Calculated properties

1. Ca2Au3Al2 (Cmcm): r2SCAN spectral extent of optical hyperbolicity 0.00 eV, mean ε2 over 800–2500 nm (interband only, no Drude term) 44
2. NaV2Br6 (C2/m, #12): r2SCAN+U+rVV10 spectral extent of optical hyperbolicity 0.19 eV, mean ε2 over 800–2500 nm (interband only, no Drude term) 0.34
3. LaPdZn3 (Cmcm, #63): r2SCAN spectral extent of optical hyperbolicity 0.00 eV, mean ε2 over 800–2500 nm (interband only, no Drude term) 55
4. CrRh4Ir (Cmmm, #65): r2SCAN spectral extent of optical hyperbolicity 0.00 eV, mean ε2 over 800–2500 nm (interband only, no Drude term) 72
5. Ag2Au3Sn2 (C2/m, #12): r2SCAN spectral extent of optical hyperbolicity 0.00 eV, mean ε2 over 800–2500 nm (interband only, no Drude term) 50
6. Ti2Ni2In (P4/mbm, #127): r2SCAN spectral extent of optical hyperbolicity 0.14 eV, mean ε2 over 800–2500 nm (interband only, no Drude term) 34
7. Y2RhIr3Ga4 (P-4m2, #115): r2SCAN spectral extent of optical hyperbolicity 0.00 eV, mean ε2 over 800–2500 nm (interband only, no Drude term) 33
8. palladium (Pd) (I4/mmm, #139): r2SCAN spectral extent of optical hyperbolicity 0.00 eV, mean ε2 over 800–2500 nm (interband only, no Drude term) 31
9. LaCuAl2 (Cmcm, #63): r2SCAN spectral extent of optical hyperbolicity 0.00 eV, mean ε2 over 800–2500 nm (interband only, no Drude term) 26
10. CaNi4Sn2 (I4/mcm, #140): r2SCAN spectral extent of optical hyperbolicity 0.00 eV, mean ε2 over 800–2500 nm (interband only, no Drude term) 32
11. In5Ga5Bi (P-6m2): r2SCAN spectral extent of optical hyperbolicity 0.00 eV, mean ε2 over 800–2500 nm (interband only, no Drude term) 85
12. Ca2Ni2Ga (Immm, #71): r2SCAN spectral extent of optical hyperbolicity 0.00 eV, mean ε2 over 800–2500 nm (interband only, no Drude term) 29
13. Ag4ZnGa3 (Immm, #71): r2SCAN spectral extent of optical hyperbolicity 0.00 eV, mean ε2 over 800–2500 nm (interband only, no Drude term) 56
14. TaPt3Zn2 (P4/mmm, #123): r2SCAN spectral extent of optical hyperbolicity 0.00 eV, mean ε2 over 800–2500 nm (interband only, no Drude term) 33
15. Sr2RhSi (Amm2): r2SCAN spectral extent of optical hyperbolicity 0.52 eV, mean ε2 over 800–2500 nm (interband only, no Drude term) 17
16. CaAg6Ga4 (P-6m2, #187): r2SCAN spectral extent of optical hyperbolicity 0.00 eV, mean ε2 over 800–2500 nm (interband only, no Drude term) 50